Relaxed structures from a DFT study of Ge on Si's site at the perfect screw dislocation in Si (Fd-3m)

They can include metastable forms and reference structures, such as a clean host or a free molecule. Learned potentials proposed many of the starting structures, and made any amorphous part.

The defect in the dipole's cell (GeSi575, charge +2), relaxed in r2SCAN:
576
Lattice="20.3435 -18.8596 1.9249 19.8426 18.8596 -1.9245 0 0 15.3992" pbc="T T T"
Si 28.891 9.815 -0.954
Si 13.283 8.963 -0.692
Si 26.655 9.076 -0.734
Si 13.276 6.607 -0.625
Si 15.502 9.77 -0.554
Si 24.411 13.011 -0.578
Si 17.761 5.876 -0.463
Si 24.439 5.928 -0.532
Si 19.979 6.681 -0.451
Si 19.972 9.04 -0.496
Si 22.193 9.844 -0.539
Si 15.503 12.129 -0.522
Si 22.188 12.205 -0.487
Si 17.721 12.932 -0.448
Si 17.788 3.52 -0.318
Si 17.702 15.289 -0.315
Si 19.911 16.104 -0.295
Si 13.566 -0.453 0.049
Si 15.73 0.362 -0.026
Si 39.062 0.385 0.008
Si 19.853 18.458 -0.044
Si 5.596 0.442 0.079
Si 28.762 0.556 0.309
Si 24.649 -3.501 0.398
Si 13.5 -2.812 0.364
Si 5.486 2.787 0.36
Si 34.529 3.473 0.393
Si 26.87 -2.694 0.541
Si 32.312 2.654 0.518
Si 11.315 -3.702 0.646
Si 7.717 3.511 0.61
Si 11.305 -6.021 0.722
Si 7.709 5.885 0.706
Si 29.146 -6.672 0.839
Si 30.016 6.67 0.85
Si 30.021 9.029 0.924
Si 9.053 -6.686 1.044
Si 9.926 9.015 0.97
Si 9.924 6.652 1.052
Si 31.362 -5.909 1.187
Si 27.762 6.011 1.175
Si 12.161 9.756 1.193
Si 25.545 9.851 1.238
Si 31.354 -3.536 1.282
Si 27.751 3.693 1.253
Si 14.407 5.842 1.344
Si 25.543 12.216 1.299
Si 6.763 -2.663 1.377
Si 12.2 2.677 1.35
Si 16.628 6.642 1.439
Si 23.323 6.707 1.404
Si 16.624 9.001 1.386
Si 23.317 9.066 1.37
Si 18.844 9.804 1.428
Si 14.38 12.91 1.392
Si 4.545 -3.485 1.498
Si 33.584 -2.804 1.529
Si 25.567 2.796 1.531
Si 14.42 3.483 1.494
Si 21.103 5.904 1.48
Si 18.838 12.162 1.472
Si 21.055 12.967 1.46
Si 10.282 -0.55 1.605
Si 18.914 2.736 1.638
Si 21.126 3.546 1.617
Si 21.029 15.323 1.603
Si 33.482 -0.459 1.815
Si 25.496 0.436 1.847
Si 23.333 -0.38 1.921
Si 2.198 0.417 1.905
Si 12.401 0.353 1.885
Si 18.986 0.383 1.907
Si 35.704 0.358 1.912
Si 16.779 -0.431 1.956
Si 6.675 -0.338 2.027
Si 19.159 -16.121 2.185
Si 21.369 -15.306 2.204
Si 21.281 -3.538 2.211
Si 16.83 -2.786 2.19
Si 21.35 -12.949 2.338
Si 19.09 -6.698 2.344
Si 14.617 -3.588 2.293
Si 23.491 -2.723 2.259
Si 35.657 2.702 2.27
Si 4.361 3.576 2.286
Si 16.883 -12.22 2.379
Si 23.567 -12.146 2.412
Si 16.877 -9.86 2.431
Si 23.568 -9.787 2.445
Si 19.098 -9.057 2.388
Si 14.63 -5.945 2.426
Si 21.308 -5.894 2.355
Si 14.661 -13.024 2.47
Si 25.793 -6.625 2.516
Si 10.152 -2.773 2.513
Si 12.414 -9.092 2.627
Si 25.787 -8.981 2.582
Si 12.415 -6.742 2.634
Si 28.042 -3.493 2.584
Si 31.156 3.483 2.56
Si 28.029 -5.861 2.705
Si 8.811 2.869 2.657
Si 31.152 5.847 2.7
Si 28.799 0.568 2.82
Si 8.708 0.563 2.932
Si 28.893 9.829 2.902
Si 7.933 -5.866 3.035
Si 11.057 5.848 3.043
Si 32.51 -6.753 3.108
Si 28.907 2.873 3.092
Si 26.661 9.077 3.145
Si 7.944 -3.497 3.155
Si 30.249 -2.772 3.225
Si 11.058 3.482 3.185
Si 13.281 6.631 3.231
Si 26.661 6.72 3.16
Si 13.277 8.993 3.165
Si 24.439 5.934 3.327
Si 15.503 9.778 3.297
Si 22.19 9.837 3.309
Si 15.498 12.135 3.328
Si 24.407 13 3.261
Si 34.712 -3.593 3.446
Si 17.755 5.868 3.385
Si 19.974 6.675 3.395
Si 19.969 9.034 3.351
Si 22.186 12.197 3.359
Si 17.716 12.938 3.404
Si 36.924 -2.787 3.549
Si 3.394 -2.717 3.478
Si 15.561 2.697 3.474
Si 17.777 3.51 3.527
Si 24.456 3.577 3.456
Si 17.694 15.296 3.539
Si 22.245 2.769 3.563
Si 19.905 16.107 3.559
Si 26.768 -0.339 3.717
Si 3.242 -0.376 3.821
Si 36.879 -0.432 3.787
Si 15.602 0.354 3.833
Si 22.288 0.417 3.835
Si 39.084 0.384 3.835
Si 19.835 18.459 3.831
Si 13.377 -0.459 3.932
Si 20.1 -0.401 3.86
Si 5.406 0.438 3.897
Si 32.5 0.356 3.858
Si 22.495 -16.092 4.104
Si 18.031 -15.346 4.142
Si 17.952 -3.568 4.129
Si 20.163 -2.755 4.109
Si 30.381 -0.549 4.136
Si 24.64 -3.484 4.244
Si 13.487 -2.804 4.212
Si 5.473 2.797 4.212
Si 18.009 -12.988 4.284
Si 24.689 -12.929 4.339
Si 20.228 -12.18 4.273
Si 20.223 -9.82 4.315
Si 15.755 -6.726 4.338
Si 22.441 -6.655 4.303
Si 17.973 -5.925 4.264
Si 34.52 3.485 4.255
Si 13.54 -12.243 4.44
Si 15.758 -9.085 4.372
Si 22.445 -9.016 4.356
Si 24.663 -5.848 4.399
Si 26.858 -2.665 4.364
Si 32.299 2.679 4.395
Si 26.91 -12.147 4.51
Si 13.539 -9.889 4.507
Si 26.912 -9.792 4.522
Si 11.255 -3.526 4.46
Si 7.657 3.686 4.497
Si 11.265 -5.901 4.557
Si 7.669 6.005 4.571
Si 29.149 -6.685 4.692
Si 30.02 6.652 4.691
Si 29.141 -9.043 4.768
Si 9.93 9.025 4.822
Si 30.018 9.016 4.767
Si 9.048 -6.667 4.903
Si 9.921 6.667 4.897
Si 31.401 -6.023 5.018
Si 27.803 5.889 5.037
Si 31.413 -3.703 5.091
Si 27.813 3.515 5.135
Si 12.159 9.773 5.067
Si 25.53 9.875 5.087
Si 6.772 -2.695 5.197
Si 12.21 2.647 5.227
Si 14.407 5.829 5.192
Si 16.625 8.998 5.235
Si 23.312 9.068 5.221
Si 25.529 12.229 5.152
Si 4.551 -3.501 5.336
Si 14.429 3.466 5.348
Si 21.096 5.908 5.329
Si 16.628 6.637 5.289
Si 23.314 6.709 5.255
Si 18.847 9.803 5.277
Si 18.842 12.163 5.318
Si 14.382 12.911 5.25
Si 21.062 12.971 5.307
Si 33.598 -2.814 5.376
Si 25.582 2.788 5.382
Si 21.04 15.33 5.448
Si 8.689 0.533 5.453
Si 18.905 2.737 5.484
Si 21.116 3.551 5.464
Si 33.664 -0.454 5.692
Si 6.571 -0.371 5.731
Si 18.965 0.383 5.734
Si 25.687 0.442 5.662
Si 16.776 -0.434 5.76
Si 23.463 -0.372 5.761
Si 2.197 0.415 5.804
Si 35.829 0.359 5.767
Si 12.296 0.322 5.879
Si 19.167 -16.124 6.03
Si 21.377 -15.314 6.05
Si 16.823 -2.786 6.031
Si 14.612 -3.594 6.138
Si 21.292 -3.528 6.065
Si 23.507 -2.715 6.118
Si 35.676 2.7 6.112
Si 4.358 3.575 6.142
Si 21.355 -12.956 6.187
Si 16.884 -12.214 6.231
Si 19.101 -9.051 6.24
Si 19.095 -6.692 6.197
Si 21.314 -5.886 6.207
Si 14.662 -13.016 6.331
Si 23.574 -12.153 6.262
Si 16.879 -9.854 6.283
Si 23.568 -9.796 6.293
Si 14.63 -5.95 6.267
Si 12.407 -9.09 6.449
Si 25.794 -9.013 6.426
Si 12.406 -6.732 6.436
Si 25.789 -6.65 6.36
Si 28.012 -3.501 6.404
Si 8.819 2.755 6.364
Si 31.126 3.481 6.437
Si 28.013 -5.867 6.547
Si 10.161 -2.883 6.506
Si 31.136 5.85 6.558
Si 30.362 -0.58 6.657
Si 28.891 9.815 6.746
Si 10.263 -0.577 6.783
Si 7.917 -5.861 6.894
Si 30.259 -2.887 6.932
Si 11.04 5.843 6.885
Si 32.504 -6.732 7.003
Si 7.913 -3.496 7.034
Si 11.026 3.476 7.007
Si 26.653 6.728 6.961
Si 13.284 8.962 7.007
Si 26.655 9.077 6.966
Si 28.917 2.759 7.079
Si 13.277 6.606 7.075
Si 15.502 9.77 7.146
Si 24.411 13.011 7.122
Si 17.761 5.876 7.237
Si 24.438 5.928 7.168
Si 19.979 6.681 7.249
Si 19.972 9.04 7.204
Si 22.193 9.844 7.161
Si 15.503 12.129 7.177
Si 22.188 12.205 7.213
Si 34.71 -3.593 7.302
Si 3.414 -2.719 7.32
Si 15.578 2.705 7.333
Si 24.452 3.571 7.3
Si 17.721 12.932 7.251
Si 36.92 -2.785 7.409
Si 22.239 2.768 7.403
Si 17.788 3.52 7.382
Si 17.702 15.289 7.385
Si 19.912 16.104 7.404
Si 32.396 0.321 7.563
Si 22.288 0.413 7.638
Si 13.566 -0.452 7.75
Si 3.373 -0.375 7.679
Si 20.081 -0.401 7.686
Si 26.666 -0.372 7.706
Si 36.876 -0.434 7.682
Si 15.73 0.362 7.674
Si 39.063 0.385 7.707
Si 19.854 18.458 7.655
Si 5.597 0.442 7.779
Si 22.49 -16.09 7.965
Si 18.041 -15.34 7.986
Si 17.943 -3.563 7.976
Si 20.155 -2.754 7.954
Si 28.784 0.534 7.979
Si 18.015 -12.985 8.131
Si 20.232 -12.18 8.118
Si 17.966 -5.922 8.113
Si 24.648 -3.502 8.097
Si 13.501 -2.812 8.063
Si 5.486 2.787 8.06
Si 34.526 3.468 8.092
Si 24.691 -12.928 8.198
Si 20.225 -9.822 8.163
Si 15.752 -9.083 8.222
Si 22.446 -9.019 8.204
Si 15.746 -6.724 8.189
Si 22.441 -6.661 8.152
Si 24.663 -5.861 8.246
Si 26.869 -2.696 8.239
Si 32.307 2.646 8.215
Si 13.526 -12.232 8.293
Si 11.315 -3.702 8.346
Si 7.717 3.511 8.31
Si 26.905 -12.128 8.408
Si 13.524 -9.867 8.354
Si 26.91 -9.777 8.398
Si 11.305 -6.021 8.421
Si 7.71 5.885 8.405
Si 29.147 -6.671 8.538
Si 30.017 6.67 8.549
Si 29.145 -9.034 8.619
Si 30.021 9.029 8.623
Si 9.052 -6.685 8.744
Si 9.926 9.015 8.669
Si 9.924 6.651 8.751
Si 31.362 -5.907 8.882
Si 27.755 3.686 8.948
Si 27.764 6.005 8.872
Si 12.162 9.756 8.89
Si 25.545 9.851 8.938
Si 31.357 -3.534 8.974
Si 12.2 2.677 9.05
Si 14.407 5.842 9.044
Si 25.543 12.216 8.999
Si 6.763 -2.663 9.077
Si 16.628 6.642 9.139
Si 23.323 6.707 9.104
Si 16.624 9.001 9.086
Si 23.317 9.066 9.07
Si 18.844 9.804 9.128
Si 14.38 12.91 9.091
Si 4.544 -3.484 9.198
Si 33.586 -2.805 9.228
Si 25.569 2.794 9.23
Si 14.42 3.483 9.194
Si 21.103 5.905 9.18
Si 18.838 12.162 9.172
Si 21.055 12.967 9.16
Si 10.282 -0.55 9.304
Si 18.914 2.736 9.338
Si 21.126 3.546 9.317
Si 21.029 15.323 9.303
Si 33.482 -0.459 9.507
Si 25.504 0.434 9.544
Si 23.339 -0.38 9.619
Si 2.199 0.417 9.604
Si 12.401 0.353 9.585
Si 18.986 0.383 9.607
Si 35.704 0.358 9.607
Si 16.779 -0.431 9.656
Si 6.675 -0.338 9.726
Si 19.159 -16.121 9.884
Si 21.369 -15.306 9.903
Si 21.281 -3.538 9.91
Si 16.83 -2.786 9.89
Si 21.35 -12.949 10.038
Si 19.09 -6.699 10.043
Si 14.617 -3.588 9.993
Si 23.492 -2.723 9.959
Si 35.657 2.702 9.969
Si 4.362 3.576 9.986
Si 16.882 -12.222 10.078
Si 23.567 -12.146 10.112
Si 16.876 -9.861 10.13
Si 23.568 -9.787 10.144
Si 19.098 -9.058 10.088
Si 14.63 -5.945 10.125
Si 21.308 -5.894 10.054
Si 14.659 -13.027 10.17
Si 25.793 -6.626 10.215
Si 10.152 -2.773 10.213
Si 12.414 -9.092 10.327
Si 25.787 -8.982 10.281
Si 12.415 -6.743 10.333
Si 28.043 -3.496 10.28
Si 31.156 3.48 10.258
Si 28.029 -5.863 10.404
Si 8.811 2.869 10.356
Si 31.152 5.845 10.399
Si 28.805 0.561 10.496
Si 8.709 0.563 10.632
Si 28.893 9.828 10.602
Si 7.933 -5.866 10.735
Si 11.057 5.848 10.743
Si 32.511 -6.754 10.804
Si 28.909 2.865 10.787
Si 26.662 9.074 10.843
Si 7.944 -3.497 10.855
Si 30.253 -2.78 10.917
Si 11.058 3.482 10.885
Si 13.281 6.632 10.931
Si 26.663 6.716 10.857
Si 13.277 8.994 10.864
Si 24.44 5.933 11.026
Si 15.502 9.778 10.997
Si 22.19 9.837 11.009
Si 15.497 12.136 11.028
Si 24.407 13 10.961
Si 34.712 -3.592 11.147
Si 17.755 5.868 11.085
Si 19.974 6.675 11.095
Si 19.969 9.034 11.051
Si 22.186 12.197 11.059
Si 17.715 12.939 11.103
Si 36.924 -2.787 11.248
Si 3.394 -2.717 11.178
Si 15.561 2.697 11.174
Si 17.777 3.51 11.227
Si 24.458 3.576 11.155
Si 17.694 15.297 11.239
Si 22.247 2.769 11.262
Si 19.904 16.108 11.259
Si 26.776 -0.342 11.414
Si 3.242 -0.376 11.521
Si 36.88 -0.432 11.482
Si 15.602 0.354 11.533
Si 22.292 0.416 11.533
Si 39.084 0.384 11.532
Si 19.834 18.459 11.53
Si 13.376 -0.459 11.632
Si 20.102 -0.401 11.559
Si 5.407 0.438 11.597
Si 32.508 0.357 11.551
Si 22.496 -16.092 11.804
Si 18.031 -15.347 11.841
Si 17.952 -3.568 11.829
Si 20.164 -2.755 11.808
Si 30.393 -0.554 11.793
Si 24.642 -3.485 11.943
Si 13.487 -2.804 11.912
Si 5.473 2.797 11.912
Si 18.008 -12.988 11.983
Si 24.689 -12.929 12.038
Si 20.228 -12.181 11.972
Si 20.223 -9.821 12.014
Si 15.755 -6.726 12.037
Si 22.441 -6.656 12.002
Si 17.973 -5.925 11.963
Si 34.519 3.485 11.954
Si 13.54 -12.244 12.14
Si 15.757 -9.085 12.071
Si 22.445 -9.017 12.056
Si 24.663 -5.849 12.099
Si 26.861 -2.668 12.062
Si 32.298 2.679 12.093
Si 26.911 -12.148 12.209
Si 13.539 -9.89 12.206
Si 26.912 -9.793 12.221
Si 11.255 -3.527 12.16
Si 7.657 3.686 12.197
Si 11.265 -5.902 12.257
Si 7.669 6.005 12.271
Si 29.149 -6.686 12.392
Si 30.021 6.65 12.39
Si 29.141 -9.044 12.467
Si 9.929 9.025 12.522
Si 30.019 9.014 12.467
Si 9.048 -6.668 12.602
Si 9.921 6.667 12.597
Si 31.402 -6.027 12.714
Si 27.804 5.885 12.736
Si 31.415 -3.709 12.787
Si 27.814 3.51 12.833
Si 12.158 9.774 12.767
Si 25.53 9.873 12.786
Si 6.772 -2.695 12.897
Si 12.21 2.647 12.927
Si 14.406 5.83 12.892
Si 16.625 8.998 12.934
Si 23.312 9.068 12.92
Si 25.529 12.228 12.852
Si 4.551 -3.501 13.036
Si 14.429 3.466 13.048
Si 21.096 5.908 13.029
Si 16.628 6.637 12.989
Si 23.314 6.709 12.955
Si 18.846 9.803 12.976
Si 18.842 12.163 13.017
Si 14.381 12.912 12.95
Si 21.062 12.971 13.007
Si 33.597 -2.811 13.077
Si 25.582 2.787 13.081
Si 21.04 15.33 13.148
Si 8.688 0.533 13.153
Si 18.906 2.737 13.183
Si 21.117 3.55 13.163
Si 33.67 -0.451 13.389
Si 6.57 -0.371 13.431
Si 18.966 0.383 13.433
Si 25.692 0.442 13.359
Si 16.777 -0.435 13.459
Si 23.467 -0.372 13.459
Si 2.196 0.415 13.504
Si 35.834 0.36 13.463
Si 12.296 0.323 13.579
Si 19.167 -16.125 13.729
Si 21.377 -15.315 13.749
Si 16.823 -2.787 13.73
Si 14.612 -3.594 13.837
Si 21.293 -3.528 13.765
Si 23.509 -2.716 13.817
Si 35.677 2.701 13.811
Si 4.358 3.575 13.842
Si 21.355 -12.957 13.886
Si 16.884 -12.214 13.931
Si 19.101 -9.051 13.94
Si 19.095 -6.692 13.897
Si 21.315 -5.886 13.906
Si 14.662 -13.017 14.03
Si 23.573 -12.155 13.961
Si 16.879 -9.854 13.983
Si 23.566 -9.798 13.993
Si 14.63 -5.95 13.966
Si 12.407 -9.091 14.149
Si 25.792 -9.017 14.126
Si 12.406 -6.733 14.135
Si 25.785 -6.656 14.06
Si 28.005 -3.512 14.106
Si 8.819 2.755 14.063
Si 31.125 3.479 14.138
Si 28.008 -5.875 14.247
Si 10.161 -2.883 14.205
Si 31.136 5.849 14.258
Ge 30.352 -0.58 14.354
Si 10.262 -0.577 14.482
Si 7.917 -5.862 14.593
Si 30.253 -2.925 14.633
Si 11.04 5.844 14.585
Si 32.503 -6.73 14.703
Si 7.914 -3.496 14.733
Si 11.026 3.476 14.707
Si 26.654 6.727 14.659
Si 28.913 2.767 14.786
Si 34.709 -3.593 15.002
Si 3.414 -2.719 15.02
Si 15.578 2.705 15.032
Si 24.452 3.571 14.999
Si 36.919 -2.785 15.109
Si 22.239 2.768 15.102
Si 32.426 0.336 15.268
Si 22.289 0.413 15.336
Si 3.372 -0.375 15.379
Si 20.082 -0.402 15.385
Si 26.66 -0.37 15.41
Si 36.874 -0.434 15.383
Si 22.49 -16.09 15.665
Si 18.042 -15.34 15.686
Si 17.943 -3.563 15.675
Si 20.155 -2.754 15.654
Si 18.016 -12.984 15.83
Si 20.233 -12.179 15.818
Si 17.966 -5.922 15.812
Si 24.69 -12.928 15.898
Si 20.226 -9.821 15.862
Si 15.752 -9.083 15.922
Si 22.446 -9.019 15.904
Si 15.746 -6.724 15.889
Si 22.441 -6.66 15.852
Si 24.662 -5.861 15.946
Si 13.526 -12.232 15.993
Si 26.905 -12.128 16.108
Si 13.524 -9.867 16.054
Si 26.909 -9.778 16.098
Si 29.144 -9.035 16.32
